compound; space group; case; theory; result
NbAs; R3m; -; HSEsol; "density of states within about 0.2 eV of the Fermi energy 0.386 states/eV per atom; mean magnitude of the group velocity on the Fermi surface 3.968 10⁵ m/s"
NbW2Au3; P4/mmm; -; hybrid DFT (HSE06); density of states within about 0.2 eV of the Fermi energy 0.706 states/eV per atom
LaRu3B2; No. 191; -; r²SCAN+SOC; density of states within about 0.2 eV of the Fermi energy 0.647 states/eV per atom
SnGePAs; No. 160; on the lattice of ZnGePAs; r²SCAN+SOC; "density of states within about 0.2 eV of the Fermi energy 0.587 states/eV per atom; mean magnitude of the group velocity on the Fermi surface 7.081 10⁵ m/s"
Si4GeSn3; No. 3; -1.2% uniaxial strain along [001]; SOGGA; "density of states within about 0.2 eV of the Fermi energy 0.050 states/eV per atom; ΔE vs. the undeformed cell 0.833 meV/atom; uniaxial tensile stress (negative in compression) -0.844 GPa"
MgPt5; No. 65; -0.75% uniaxial strain along [100]; DFT (LDA); density of states within about 0.2 eV of the Fermi energy 0.829 states/eV per atom
TiPtAu; No. 107; -; PBEsol+SOC; density of states within about 0.2 eV of the Fermi energy 0.474 states/eV per atom
CaAuAgGe2; No. 119; -; BLYP; density of states within about 0.2 eV of the Fermi energy 0.329 states/eV per atom
NdIr2; No. 227; -; PBEsol+SOC; "density of states within about 0.2 eV of the Fermi energy 2.239 states/eV per atom; largest single-site spin moment (m_max) 2.915 Bohr magnetons; maximum on-site orbital magnetic moment (absolute value) 2.036 Bohr magnetons"
MgCu2Ga; Fm-3m; -; hybrid DFT (HSE06); "density of states within about 0.2 eV of the Fermi energy 0.172 states/eV per atom; mean magnitude of the group velocity on the Fermi surface 15.30 10⁵ m/s"
Pd2Au; Immm; -; LDA+SOC; "density of states within about 0.2 eV of the Fermi energy 1.381 states/eV per atom; mean magnitude of the group velocity on the Fermi surface 2.785 10⁵ m/s"
NiBi2; No. 12; +1.6% uniaxial strain along [001]; vdW-DF2; density of states within about 0.2 eV of the Fermi energy 0.484 states/eV per atom
TaWMoN3; No. 146; -; hybrid DFT (HSE06); density of states within about 0.2 eV of the Fermi energy 0.391 states/eV per atom
ZrMo2B2; No. 139; on the lattice of ZrV2B2; TM; density of states within about 0.2 eV of the Fermi energy 0.283 states/eV per atom
Ti2V2Ru; No. 166; -; r²SCAN+rVV10; density of states within about 0.2 eV of the Fermi energy 1.116 states/eV per atom
Ta2TiSiC4; No. 156; -; LDA+SOC; density of states within about 0.2 eV of the Fermi energy 0.434 states/eV per atom
Au2Ga2Sn; No. 164; -; DFT (r2SCAN); "density of states within about 0.2 eV of the Fermi energy 0.392 states/eV per atom; ħω_p (directional average) 8.443 eV; free-carrier plasma energy in the ab plane 8.478 eV; Drude ħω_p (c-axis component) 8.372 eV; direction-averaged resistivity scaling figure of merit (ρ_0λ) 8.529 10⁻¹⁶ Ω m²; basal-plane resistivity scaling figure of merit (ρ_0λ) 8.632 10⁻¹⁶ Ω m²"
InGaAsSb; No. 160; -; HISS; density of states within about 0.2 eV of the Fermi energy 0.021 states/eV per atom
ZrMn2; I4/mmm; -; hybrid DFT (HSE06); "density of states within about 0.2 eV of the Fermi energy 0.776 states/eV per atom; mean magnitude of the group velocity on the Fermi surface 3.733 10⁵ m/s"
Ti3Ir2NiSi3; No. 189; -; optPBE-vdW; density of states within about 0.2 eV of the Fermi energy 0.910 states/eV per atom
CaLaPdAu; No. 38; on the lattice of CaLaPdCu; OFR2; "density of states within about 0.2 eV of the Fermi energy 0.643 states/eV per atom; mean magnitude of the group velocity on the Fermi surface 4.338 10⁵ m/s"
In2PSb; No. 160; at 1.5 GPa; DFT (PBEsol); density of states within about 0.2 eV of the Fermi energy 0.049 states/eV per atom
LaAg3Si; I4mm; -; rev-vdW-DF2; density of states within about 0.2 eV of the Fermi energy 0.592 states/eV per atom
Ru3Al; No. 225; on the lattice of Fe3Al; PBEsol+SOC; density of states within about 0.2 eV of the Fermi energy 1.031 states/eV per atom